First-principles data

With PBEsol, we obtain for Ta$_3$Mg (P4/mmm) a volume per atom of 18.2 A^3/atom.